Calculated properties

MnCu5Ge2 (Amm2) by r2SCAN (remark: not the ground state) → average distance from Cu to its 12 nearest neighbors 2.624 Å
Hf5C4N (Immm) by optB88-vdW → computed band gap 0.0 eV
AlB2-type MoB2, (11-20) surface plane, 7.5 Å film by r2SCAN → mean nearest-neighbor separation 1.940 Å, vertical distance between the film's topmost and bottommost nuclei 6.159 Å, shortest interatomic contact 1.684 Å
CaCuAl (I4/mmm), (100) surface plane, 6.5 Å film by MS0 (remark: doubtful: it includes the strain energy of another functional's geometry) → specific surface energy 0.9 J m-2